Simulation summary

crystal; system; functional; remark; result
unpassivated a-HfO2 slab without adsorbates; "reaction [C4H9S]* + MoCl5 → Cl* + [C4H9S]MoCl4 at a full inhibitor layer of butanethiol (bound by BuSH → C4H9S* + H*; 0.8 per nm²), lateral cell area 1.19 nm², under 10 Pa of gas"; transition-state theory on r2SCAN+rVV10; "not checked against measurements; one patch of a glass that a learned potential made; with estimated vibrations"; "log10(k_des/s⁻¹) of the gaseous product at 400 °C 10.7; log10 of the reaction probability at 400 °C 0.0"
amorphous Ta2O5 surface bearing 4.7 OH groups per nm²; "reaction O-H* + HfCl4 → O-HfCl3* + HCl at a full inhibitor layer of trimethoxy(propyl)silane (bound by Si(nPr)(OMe)3 + H* → SiC5H13O2* + CH4O; 1.6 per nm²), lateral cell area 1.27 nm², under 10 Pa of gas"; transition-state theory on r2SCAN+rVV10; "not checked against measurements; one patch of a glass that a learned potential made; the slab has a lower form; with estimated vibrations"; "log10(k_des/s⁻¹) of the gaseous product at 250 °C 12.2; log10 of the reaction probability at 250 °C 0.0"